Relaxed structures from a DFT study of interstitial Zr at the 90° Shockley partial in Si (Fd-3m)

They can include metastable forms and reference structures, such as a clean host or a free molecule. Learned potentials proposed many of the starting structures, and made any amorphous part.

The defect in the dipole's cell (Si576Zr), relaxed in r2SCAN:
577
Lattice="18.8433 -18.9121 -0.0004 21.0148 18.9121 -0.0003 0 0 15.3992" pbc="T T T"
Si 16.455 -13.005 0.033
Si 23.097 -12.979 0.043
Si 18.671 -12.211 0.032
Si 25.271 -12.136 0.042
Si 11.935 -9.857 0.023
Si 25.253 -9.794 0.001
Si 7.485 -6.654 0.043
Si 9.715 -5.79 0.041
Si 35.864 0.38 0.044
Si 30.658 3.428 0.025
Si 30.701 5.827 0.013
Si 32.942 6.655 0.027
Si 26.26 9.061 0.004
Si 28.499 9.86 0.027
Si 15.202 12.147 0.037
Si 21.773 12.202 0.025
Si 17.39 12.938 0.003
Si 23.985 12.998 0.038
Si 17.319 15.272 0.018
Si 21.016 -16.149 0.083
Si 16.547 -15.365 0.067
Si 9.706 -3.373 0.062
Si 32.036 -2.933 0.108
Si 5.084 -2.746 0.095
Si 38.075 -0.409 0.083
Si 35.352 2.716 0.068
Si 8.65 2.901 0.128
Si 4.349 3.577 0.093
Si 23.891 15.357 0.071
Si 19.472 16.138 0.053
Si 4.75 -0.391 0.243
Si 2.494 0.404 0.162
Si 9.097 0.623 0.525
Si 32.612 -0.578 0.735
Si 11.363 0.629 1.427
Si 15.739 -0.401 1.705
Si 26.451 -3.554 1.846
Si 13.156 -3.478 1.826
Si 15.454 -2.748 1.83
Si 34.726 -0.607 1.82
Si 22.348 -0.39 1.825
Si 17.998 0.386 1.778
Si 24.576 0.42 1.815
Si 18.282 2.734 1.833
Si 11.777 2.911 1.789
Si 13.991 3.594 1.813
Si 15.284 -12.252 1.947
Si 15.283 -9.871 1.921
Si 21.956 -9.844 1.923
Si 28.529 -9.79 1.881
Si 17.517 -9.077 1.916
Si 10.819 -9.03 1.949
Si 24.153 -9.028 1.92
Si 30.763 -6.783 1.902
Si 17.557 -6.71 1.882
Si 24.18 -6.684 1.887
Si 13.092 -5.859 1.878
Si 19.79 -5.915 1.882
Si 26.388 -5.895 1.875
Si 19.897 -3.556 1.851
Si 28.638 -2.763 1.87
Si 22.13 -2.745 1.855
Si 28.714 -0.329 1.899
Si 24.945 2.758 1.87
Si 20.517 3.541 1.853
Si 27.239 3.513 1.882
Si 14.056 5.934 1.853
Si 20.635 5.898 1.881
Si 27.325 5.885 1.913
Si 16.266 6.689 1.876
Si 22.866 6.697 1.894
Si 9.691 6.805 1.868
Si 16.296 9.031 1.913
Si 22.908 9.059 1.921
Si 11.912 9.81 1.878
Si 18.495 9.832 1.917
Si 25.137 9.85 1.932
Si 18.469 12.182 1.948
Si 17.696 -16.156 1.992
Si 19.893 -15.355 1.999
Si 13.049 -13.085 1.95
Si 19.789 -12.999 1.961
Si 21.988 -12.198 1.961
Si 10.836 -6.625 1.954
Si 32.954 -6.032 1.988
Si 6.331 -5.885 1.974
Si 6.261 -3.513 2.007
Si 35.101 -2.912 1.966
Si 8.48 -2.648 2.023
Si 31.748 2.678 1.994
Si 5.445 2.771 2.027
Si 34.077 3.42 1.965
Si 7.571 3.666 2.04
Si 7.513 5.999 1.972
Si 29.589 6.637 1.953
Si 29.612 9.038 1.954
Si 25.12 12.219 1.958
Si 20.662 12.988 1.955
Si 20.563 15.342 1.985
Si 22.754 16.148 2.002
Si 32.929 -3.711 2.091
Si 1.427 -0.405 2.083
Si 39.03 0.396 2.054
Si 5.819 0.424 2.191
Si 31.063 0.432 2.224
Si 8.096 -0.311 2.383
Si 12.377 -0.306 3.424
Si 14.668 0.401 3.605
Si 12.035 -2.649 3.743
Si 19.054 -0.409 3.722
Si 14.996 2.745 3.731
Si 10.775 3.761 3.739
Si 18.633 -9.861 3.844
Si 25.233 -9.819 3.849
Si 14.171 -9.059 3.841
Si 20.849 -9.064 3.842
Si 27.43 -9.04 3.808
Si 14.204 -6.677 3.807
Si 20.883 -6.706 3.81
Si 27.431 -6.719 3.799
Si 29.645 -6.024 3.793
Si 16.457 -5.912 3.802
Si 23.096 -5.901 3.81
Si 29.655 -3.713 3.768
Si 16.554 -3.548 3.763
Si 23.19 -3.548 3.783
Si 18.813 -2.762 3.772
Si 25.405 -2.755 3.777
Si 25.566 -0.401 3.755
Si 21.293 0.406 3.751
Si 27.766 0.409 3.822
Si 28.325 2.725 3.838
Si 21.594 2.754 3.782
Si 17.22 3.526 3.761
Si 23.851 3.555 3.796
Si 17.331 5.88 3.796
Si 23.966 5.916 3.822
Si 10.782 6.066 3.782
Si 13.002 6.74 3.783
Si 19.545 6.684 3.809
Si 26.216 6.696 3.838
Si 19.587 9.04 3.838
Si 13.009 9.061 3.806
Si 15.215 9.807 3.848
Si 21.799 9.842 3.849
Si 21.013 -16.154 3.929
Si 16.515 -15.384 3.895
Si 16.436 -13.019 3.873
Si 23.089 -12.991 3.891
Si 18.656 -12.224 3.876
Si 25.261 -12.153 3.891
Si 11.934 -9.86 3.869
Si 7.486 -6.653 3.894
Si 9.717 -5.79 3.891
Si 9.708 -3.373 3.913
Si 5.086 -2.748 3.943
Si 37.851 -0.421 3.917
Si 35.51 0.339 3.885
Si 35.301 2.714 3.881
Si 30.659 3.434 3.945
Si 4.345 3.569 3.941
Si 30.696 5.832 3.908
Si 32.942 6.651 3.879
Si 26.258 9.071 3.86
Si 28.5 9.862 3.88
Si 15.197 12.134 3.904
Si 21.775 12.201 3.877
Si 17.371 12.959 3.886
Si 23.986 12.997 3.887
Si 17.293 15.303 3.938
Si 23.893 15.355 3.919
Si 19.447 16.149 3.912
Si 31.777 -2.837 3.967
Si 2.504 0.403 4.004
Si 8.65 2.901 3.977
Si 4.757 -0.392 4.09
Si 31.151 -0.585 4.373
Si 9.097 0.622 4.375
Si 11.362 0.629 5.277
Si 28.986 -0.647 5.46
Si 15.736 -0.401 5.561
Si 17.992 0.386 5.641
Si 11.775 2.911 5.639
Si 28.526 -9.791 5.73
Si 30.74 -6.774 5.725
Si 17.564 -6.701 5.732
Si 24.16 -6.707 5.74
Si 13.094 -5.861 5.728
Si 19.797 -5.91 5.733
Si 26.363 -5.94 5.726
Si 19.9 -3.552 5.704
Si 26.41 -3.609 5.706
Si 13.157 -3.479 5.678
Si 28.618 -2.932 5.691
Si 15.456 -2.749 5.683
Si 22.132 -2.745 5.71
Si 22.345 -0.391 5.687
Si 24.573 0.42 5.691
Si 18.281 2.733 5.687
Si 24.936 2.762 5.728
Si 20.515 3.542 5.709
Si 13.99 3.594 5.664
Si 14.055 5.933 5.704
Si 20.633 5.899 5.735
Si 16.267 6.682 5.726
Si 22.863 6.699 5.75
Si 9.69 6.804 5.719
Si 11.908 9.819 5.725
Si 17.677 -16.156 5.823
Si 19.879 -15.36 5.839
Si 13.09 -13.027 5.805
Si 19.78 -13.005 5.806
Si 15.317 -12.221 5.798
Si 21.98 -12.207 5.808
Si 21.946 -9.855 5.773
Si 15.297 -9.849 5.77
Si 17.529 -9.065 5.766
Si 10.822 -9.031 5.799
Si 24.141 -9.047 5.77
Si 10.838 -6.626 5.804
Si 32.921 -5.977 5.805
Si 6.333 -5.885 5.825
Si 34.995 -2.776 5.836
Si 38.981 0.393 5.834
Si 27.226 3.533 5.758
Si 34.171 3.511 5.822
Si 27.32 5.901 5.771
Si 7.512 5.997 5.822
Si 29.584 6.652 5.825
Si 16.299 9.02 5.762
Si 29.61 9.048 5.813
Si 22.908 9.061 5.773
Si 18.495 9.827 5.768
Si 25.136 9.856 5.787
Si 18.471 12.177 5.8
Si 25.12 12.223 5.81
Si 20.66 12.994 5.801
Si 20.565 15.352 5.83
Si 22.755 16.151 5.844
Si 32.856 -3.64 5.867
Si 6.262 -3.513 5.856
Si 8.481 -2.648 5.872
Si 1.394 -0.406 5.888
Si 34.574 -0.433 5.92
Si 31.938 2.681 5.861
Si 5.444 2.77 5.876
Si 7.571 3.666 5.889
Si 5.821 0.424 6.038
Si 8.098 -0.31 6.234
Si 32.295 0.338 6.165
Si 12.373 -0.306 7.275
Si 28.026 0.319 7.414
Si 25.733 -0.395 7.541
Si 14.662 0.402 7.458
Si 29.66 -3.745 7.628
Si 16.558 -3.547 7.616
Si 23.207 -3.533 7.638
Si 18.82 -2.761 7.629
Si 25.428 -2.741 7.629
Si 12.034 -2.65 7.593
Si 19.062 -0.408 7.58
Si 21.306 0.403 7.615
Si 14.993 2.746 7.582
Si 28.388 2.67 7.637
Si 21.595 2.753 7.636
Si 17.217 3.526 7.613
Si 10.775 3.763 7.59
Si 17.329 5.879 7.647
Si 10.782 6.069 7.633
Si 13 6.746 7.632
Si 16.461 -12.994 7.727
Si 23.085 -12.993 7.74
Si 18.676 -12.206 7.728
Si 25.258 -12.157 7.741
Si 11.937 -9.855 7.723
Si 18.645 -9.846 7.696
Si 25.231 -9.823 7.7
Si 14.177 -9.055 7.693
Si 20.86 -9.053 7.695
Si 27.428 -9.045 7.66
Si 7.486 -6.651 7.748
Si 14.207 -6.674 7.659
Si 20.892 -6.695 7.664
Si 27.434 -6.725 7.653
Si 29.654 -6.048 7.651
Si 16.461 -5.91 7.654
Si 23.106 -5.889 7.663
Si 9.718 -5.79 7.741
Si 23.851 3.554 7.656
Si 30.718 5.802 7.747
Si 23.967 5.916 7.675
Si 19.543 6.684 7.661
Si 26.215 6.702 7.694
Si 32.954 6.658 7.733
Si 19.587 9.039 7.688
Si 13.006 9.069 7.653
Si 26.258 9.075 7.712
Si 15.211 9.821 7.678
Si 21.797 9.846 7.698
Si 28.5 9.866 7.738
Si 15.189 12.152 7.709
Si 21.774 12.206 7.722
Si 17.363 12.983 7.713
Si 23.985 13.003 7.735
Si 17.276 15.336 7.74
Si 21.003 -16.154 7.772
Si 16.559 -15.354 7.752
Si 9.708 -3.374 7.762
Si 31.794 -2.883 7.815
Si 5.086 -2.744 7.788
Si 37.977 -0.4 7.787
Si 2.475 0.4 7.828
Si 35.735 0.403 7.775
Si 35.363 2.756 7.751
Si 8.649 2.902 7.828
Si 30.727 3.388 7.769
Si 4.338 3.567 7.787
Si 23.894 15.362 7.765
Si 19.446 16.153 7.751
Si 4.739 -0.39 7.924
Si 31.344 -0.6 8.193
Si 9.099 0.625 8.224
Si 11.361 0.631 9.128
Si 29.099 -0.587 9.237
Si 15.733 -0.401 9.411
Si 13.154 -3.479 9.527
Si 28.68 -2.875 9.534
Si 15.453 -2.748 9.532
Si 22.423 -0.389 9.519
Si 17.99 0.386 9.491
Si 24.692 0.403 9.5
Si 18.278 2.734 9.538
Si 11.775 2.913 9.489
Si 13.988 3.599 9.514
Si 15.305 -9.841 9.623
Si 21.958 -9.842 9.625
Si 28.528 -9.788 9.583
Si 17.537 -9.057 9.618
Si 24.154 -9.031 9.621
Si 30.753 -6.774 9.585
Si 17.572 -6.695 9.585
Si 24.181 -6.686 9.592
Si 32.949 -6.011 9.64
Si 13.094 -5.86 9.579
Si 19.806 -5.904 9.587
Si 26.388 -5.909 9.577
Si 26.462 -3.57 9.558
Si 19.916 -3.545 9.558
Si 22.156 -2.738 9.566
Si 24.973 2.753 9.566
Si 20.512 3.541 9.559
Si 27.272 3.501 9.566
Si 14.053 5.938 9.554
Si 20.633 5.897 9.582
Si 27.338 5.877 9.601
Si 16.264 6.691 9.57
Si 22.861 6.701 9.599
Si 9.69 6.807 9.571
Si 16.295 9.032 9.598
Si 22.907 9.062 9.621
Si 11.912 9.82 9.582
Si 18.492 9.837 9.609
Si 25.134 9.859 9.636
Si 18.468 12.19 9.631
Si 20.661 12.995 9.647
Si 17.702 -16.144 9.685
Si 19.898 -15.349 9.694
Si 13.105 -13.016 9.66
Si 19.794 -12.993 9.659
Si 15.33 -12.211 9.65
Si 21.991 -12.196 9.661
Si 10.823 -9.031 9.652
Si 10.837 -6.625 9.655
Si 6.33 -5.878 9.672
Si 32.918 -3.69 9.686
Si 6.261 -3.507 9.704
Si 35.038 -2.779 9.668
Si 8.48 -2.647 9.72
Si 34.734 -0.42 9.724
Si 39.05 0.409 9.714
Si 31.985 2.654 9.708
Si 5.439 2.771 9.724
Si 34.197 3.526 9.678
Si 7.567 3.666 9.739
Si 7.511 5.998 9.673
Si 29.603 6.627 9.666
Si 29.618 9.033 9.66
Si 25.119 12.226 9.658
Si 20.567 15.351 9.67
Si 22.758 16.152 9.692
Si 1.437 -0.399 9.757
Si 32.508 0.33 9.949
Si 5.813 0.424 9.877
Si 8.092 -0.309 10.075
Si 12.37 -0.306 11.125
Si 28.075 0.355 11.216
Si 14.66 0.403 11.307
Si 12.032 -2.649 11.443
Si 19.08 -0.407 11.415
Si 25.786 -0.391 11.411
Si 21.335 0.401 11.437
Si 14.992 2.747 11.431
Si 10.773 3.763 11.44
Si 18.651 -9.842 11.548
Si 14.177 -9.054 11.544
Si 20.867 -9.047 11.546
Si 27.437 -9.026 11.511
Si 14.206 -6.673 11.509
Si 20.904 -6.689 11.516
Si 27.45 -6.701 11.506
Si 29.665 -6.004 11.497
Si 16.46 -5.908 11.503
Si 23.122 -5.881 11.517
Si 29.711 -3.689 11.48
Si 16.558 -3.545 11.463
Si 23.238 -3.527 11.495
Si 18.819 -2.758 11.473
Si 25.471 -2.732 11.491
Si 28.4 2.688 11.484
Si 21.605 2.752 11.477
Si 17.215 3.532 11.462
Si 23.864 3.546 11.489
Si 17.326 5.887 11.495
Si 23.971 5.909 11.516
Si 10.782 6.069 11.483
Si 13 6.747 11.485
Si 19.543 6.684 11.506
Si 26.222 6.686 11.527
Si 19.586 9.038 11.528
Si 13.01 9.07 11.507
Si 15.219 9.811 11.529
Si 21.796 9.845 11.546
Si 21.015 -16.148 11.63
Si 16.568 -15.35 11.609
Si 16.467 -12.99 11.581
Si 23.093 -12.984 11.593
Si 18.682 -12.202 11.581
Si 25.264 -12.146 11.592
Si 11.939 -9.856 11.575
Si 25.241 -9.81 11.551
Si 7.483 -6.648 11.591
Si 9.716 -5.789 11.591
Si 9.705 -3.372 11.612
Si 31.883 -2.927 11.623
Si 5.087 -2.745 11.64
Si 38.017 -0.4 11.649
Si 35.781 0.403 11.63
Si 35.374 2.753 11.61
Si 30.749 3.354 11.618
Si 4.347 3.574 11.641
Si 30.732 5.782 11.595
Si 32.96 6.656 11.585
Si 26.26 9.065 11.553
Si 28.498 9.868 11.575
Si 15.208 12.137 11.555
Si 21.775 12.204 11.569
Si 17.379 12.975 11.559
Si 23.986 13 11.585
Si 17.304 15.326 11.577
Si 23.894 15.358 11.614
Si 19.469 16.151 11.601
Si 2.516 0.409 11.687
Si 8.646 2.903 11.677
Si 4.763 -0.388 11.78
Si 31.557 -0.632 11.893
Si 9.088 0.623 12.074
Si 29.421 -0.447 12.892
Si 11.355 0.628 12.977
Si 15.74 -0.401 13.254
Si 18 0.388 13.327
Si 24.675 0.404 13.342
Si 11.773 2.91 13.338
Si 28.532 -9.781 13.431
Si 30.77 -6.755 13.417
Si 17.568 -6.698 13.433
Si 24.204 -6.665 13.447
Si 13.093 -5.859 13.428
Si 19.801 -5.906 13.433
Si 26.416 -5.867 13.431
Si 13.155 -3.478 13.376
Si 19.909 -3.548 13.401
Si 26.526 -3.519 13.432
Si 28.745 -2.757 13.375
Si 15.454 -2.747 13.38
Si 22.145 -2.738 13.403
Si 22.412 -0.389 13.358
Si 18.283 2.736 13.382
Si 24.965 2.751 13.41
Si 20.519 3.542 13.402
Si 27.255 3.497 13.409
Si 13.988 3.594 13.363
Si 14.055 5.933 13.403
Si 20.634 5.9 13.43
Si 27.333 5.877 13.445
Si 16.264 6.692 13.425
Si 22.866 6.697 13.443
Si 9.693 6.811 13.421
Si 11.913 9.831 13.433
Si 17.704 -16.145 13.543
Si 13.101 -13.029 13.513
Si 19.797 -12.989 13.513
Si 15.325 -12.217 13.502
Si 21.996 -12.189 13.512
Si 15.302 -9.846 13.473
Si 21.967 -9.833 13.477
Si 17.533 -9.061 13.467
Si 10.821 -9.029 13.5
Si 24.165 -9.013 13.473
Si 10.836 -6.624 13.504
Si 32.976 -6.032 13.494
Si 6.33 -5.883 13.523
Si 32.962 -3.719 13.521
Si 35.076 -2.799 13.512
Si 34.188 3.507 13.535
Si 7.515 6.002 13.523
Si 29.589 6.648 13.488
Si 16.295 9.033 13.457
Si 29.611 9.045 13.495
Si 22.907 9.059 13.469
Si 18.498 9.823 13.456
Si 25.137 9.85 13.482
Si 18.478 12.168 13.473
Si 25.119 12.22 13.508
Si 20.667 12.988 13.498
Si 20.576 15.343 13.522
Si 22.764 16.15 13.544
Si 19.9 -15.345 13.55
Si 6.258 -3.511 13.556
Si 8.477 -2.647 13.572
Si 1.468 -0.398 13.603
Si 34.781 -0.44 13.563
Si 39.097 0.415 13.558
Si 31.97 2.633 13.59
Si 5.444 2.774 13.577
Si 7.571 3.669 13.591
Si 5.813 0.425 13.741
Si 32.519 0.304 13.843
Si 8.091 -0.31 13.934
Si 12.374 -0.306 14.972
Si 14.666 0.401 15.152
Si 27.846 0.386 15.242
Si 16.556 -3.547 15.311
Si 23.204 -3.538 15.332
Si 18.816 -2.76 15.319
Si 25.417 -2.734 15.328
Si 12.033 -2.649 15.292
Zr 30.132 -1.034 15.273
Si 19.072 -0.408 15.26
Si 25.65 -0.392 15.309
Si 21.32 0.402 15.279
Si 14.995 2.745 15.279
Si 28.337 2.694 15.349
Si 21.602 2.752 15.326
Si 17.219 3.53 15.309
Si 23.86 3.548 15.337
Si 10.775 3.762 15.289
Si 17.329 5.885 15.345
Si 10.784 6.067 15.331
Si 13.003 6.743 15.332
Si 18.642 -9.852 15.397
Si 14.172 -9.057 15.393
Si 20.857 -9.054 15.395
Si 27.456 -9.004 15.36
Si 14.205 -6.675 15.358
Si 20.89 -6.698 15.362
Si 27.479 -6.667 15.356
Si 29.724 -5.994 15.361
Si 16.458 -5.91 15.351
Si 23.103 -5.889 15.361
Si 29.703 -3.663 15.368
Si 23.971 5.91 15.365
Si 19.544 6.686 15.358
Si 26.224 6.683 15.378
Si 19.585 9.043 15.386
Si 13.012 9.065 15.352
Si 15.217 9.817 15.391
Si 21.798 9.843 15.397
